Simulation summary

PBEsol run on cation-deficient wurtzite Al₀.₇₅Sc₀.₂₅N with 4.17% of cation sites vacant to compensate Ge on 12.5% of cation sites, 0 GPa, Al₂₈Sc₁₂Ge₆N₄₈ quasirandom supercell, single configuration (remark: the same calculation in r2SCAN+rVV10 missed its lab check) finished: ε∞ perpendicular to c = 5.38, ε∞ parallel to c = 5.64
HSE06 run on wurtzite GaN with Yb on 33.3% of the cation sites, stress-free, one quasi-random Ga32Yb16N48 cell (remark: the same calculation in r2SCAN+rVV10 missed its lab check) finished: ε∞ perpendicular to c = 5.44, ε∞ parallel to c = 5.55
r²SCAN+rVV10 run on gallium-doped wurtzite Al₀.₈₃Sc₀.₁₇N (16.7% of cation sites), 0 GPa, Al₃₂Sc₈Ga₈N₄₈ quasirandom supercell, single configuration (remark: this method missed its lab check) finished: ε∞ perpendicular to c = 4.78, ε∞ parallel to c = 4.98
r²SCAN+rVV10 run on lutetium-doped wurtzite Al₀.₇₅Sc₀.₂₅N (8.33% of cation sites), 0 GPa, Al₃₂Sc₁₂Lu₄N₄₈ quasirandom supercell, single configuration (remark: this method missed its lab check) finished: ε∞ perpendicular to c = 5.00, ε∞ parallel to c = 5.21
HSE06 run on aluminum-doped wurtzite Ga₀.₇₅Sc₀.₂₅N (50% of cation sites), 0 GPa, Al₂₄Sc₁₂Ga₁₂N₄₈ quasirandom supercell, single configuration (remark: the same calculation in r2SCAN+rVV10 missed its lab check) finished: ε∞ perpendicular to c = 4.83, ε∞ parallel to c = 5.00
r²SCAN+rVV10 run on scandium-doped wurtzite GaN (33.3% of cation sites), film orientation (0001), 0% biaxial strain, Ga₃₂Sc₁₆N₄₈ simulation cell, one quasi-random structure (remark: this method missed its lab check) finished: ε∞ perpendicular to c = 5.75, ε∞ parallel to c = 5.92
PBEsol run on wurtzite ZnO with 50% Mg on the cation sublattice, the Mg atoms occupying only every other basal plane, no applied stress or strain, modeled with a Zn₂₄Mg₂₄O₄₈ cell (remark: the same calculation in r2SCAN+rVV10 missed its lab check) finished: ε∞ perpendicular to c = 3.86, ε∞ parallel to c = 3.81
r²SCAN run on wz-GaN:Mg,Ge with 16.7% Mg and 16.7% Ge as percentages of all cation sites, 0 GPa, Ga₃₂Mg₈Ge₈N₄₈ quasirandom supercell, single configuration (remark: the same calculation in r2SCAN+rVV10 missed its lab check) finished: ε∞ perpendicular to c = 5.29, ε∞ parallel to c = 5.46
LDA run on wz-AlN:Mg,Si with 8.33% Mg and 8.33% Si as percentages of all cation sites, film orientation (0001), -1% biaxial strain, Al₄₀Mg₄Si₄N₄₈ simulation cell, one quasi-random structure (remark: the same calculation in r2SCAN+rVV10 missed its lab check) finished: ε∞ perpendicular to c = 4.46, ε∞ parallel to c = 4.71
LDA run on wurtzite AlN with Zn on 18.8% of the cation sites and compensating vacancies on 6.25% of the N sites, stress-free, one quasi-random Al39Zn9N45 cell (remark: the same calculation in r2SCAN+rVV10 missed its lab check) finished: ε∞ perpendicular to c = 4.85, ε∞ parallel to c = 5.23
LDA run on wz-GaN:Be,Ti with 16.7% Be and 16.7% Ti as percentages of all cation sites, 0 GPa, Ga₃₂Be₈Ti₈N₄₈ quasirandom supercell, single configuration (remark: the same calculation in r2SCAN+rVV10 missed its lab check) finished: ε∞ perpendicular to c = 6.40, ε∞ parallel to c = 6.74
r²SCAN+rVV10 run on wurtzite Ga0.75Sc0.25N with Gd on 8.33% of the cation sites, stress-free, one quasi-random Ga32Sc12Gd4N48 cell (remark: this method missed its lab check) finished: ε∞ perpendicular to c = 5.90, ε∞ parallel to c = 6.02
r²SCAN+rVV10 run on wurtzite Al0.67Sc0.33N with La on 8.33% of the cation sites, (0001) film at +2% biaxial strain, one quasi-random Al28Sc16La4N48 cell (remark: this method missed its lab check) finished: ε∞ perpendicular to c = 5.48, ε∞ parallel to c = 5.64
LDA run on wurtzite-type AlN containing 2.08 at.% substitutional phosphorus on an anion basis, no applied stress or strain, modeled with an Al₄₈PN₄₇ cell (remark: the same calculation in r2SCAN+rVV10 missed its lab check) finished: ε∞ perpendicular to c = 4.57, ε∞ parallel to c = 4.81
r²SCAN run on wurtzite GaN with Lu on 8.33% of the cation sites, (0001) film at +1% biaxial strain, one quasi-random Ga44Lu4N48 cell (remark: the same calculation in r2SCAN+rVV10 missed its lab check) finished: ε∞ perpendicular to c = 5.59, ε∞ parallel to c = 5.69
PBEsol run on wz-GaN:Be,Hf with 25% Be and 25% Hf as percentages of all cation sites, 0 GPa, Ga₂₄Be₁₂Hf₁₂N₄₈ quasirandom supercell, single configuration (remark: the same calculation in r2SCAN+rVV10 missed its lab check) finished: ε∞ perpendicular to c = 6.42, ε∞ parallel to c = 6.67